Simulation summary

Within r2SCAN meta-GGA, triclinic potassium dichromate is found to have an average volume of potassium atoms by Bader partitioning of 19.4 Å3, an average volume of chromium atoms by Bader partitioning of 7.3 Å3 and an average volume of oxygen atoms by Bader partitioning of 18.0 Å3.
Within r2SCAN meta-GGA, Ca2Au9Zn2Sn in C222 is found to have an average volume of calcium atoms by Bader partitioning of 13.3 Å3, an average volume of gold atoms by Bader partitioning of 22.2 Å3, an average volume of zinc atoms by Bader partitioning of 12.8 Å3 and an average volume of tin atoms by Bader partitioning of 17.5 Å3.
C8H16N2O6S in C2/c was studied in r2SCAN+rVV10, where its average volume of carbon atoms by Bader partitioning equals 8.6 Å3, its average volume of hydrogen atoms by Bader partitioning equals 3.5 Å3, its average volume of oxygen atoms by Bader partitioning equals 17.0 Å3, its average volume of nitrogen atoms by Bader partitioning equals 12.8 Å3 and its average volume of sulfur atoms by Bader partitioning equals 23.2 Å3.
Within r2SCAN meta-GGA, Ni3Ir2Pt2 in C2/m is found to have an average volume of nickel atoms by Bader partitioning of 10.2 Å3, an average volume of iridium atoms by Bader partitioning of 14.9 Å3 and an average volume of platinum atoms by Bader partitioning of 15.9 Å3.
Rb2CuZn3F12 in P21/m was studied in r2SCAN meta-GGA, where its average volume of rubidium atoms by Bader partitioning equals 28.8 Å3, its average volume of copper atoms by Bader partitioning equals 6.9 Å3, its average volume of zinc atoms by Bader partitioning equals 7.9 Å3 and its average volume of fluorine atoms by Bader partitioning equals 14.3 Å3.
TiP2 (titanium diphosphide) in P4/nmm was studied in r2SCAN meta-GGA, where its average volume of titanium atoms by Bader partitioning equals 9.1 Å3 and its average volume of phosphorus atoms by Bader partitioning equals 16.9 Å3.
Within r2SCAN meta-GGA, Ta4GeB2As in P-6m2 is found to have an average volume of tantalum atoms by Bader partitioning of 13.4 Å3, an average volume of germanium atoms by Bader partitioning of 19.8 Å3, an average volume of boron atoms by Bader partitioning of 12.4 Å3 and an average volume of arsenic atoms by Bader partitioning of 19.6 Å3.
CuPO4 in Pnma was studied in r2SCAN meta-GGA, where its average volume of copper atoms by Bader partitioning equals 10.2 Å3, its average volume of phosphorus atoms by Bader partitioning equals 2.8 Å3 and its average volume of oxygen atoms by Bader partitioning equals 15.0 Å3.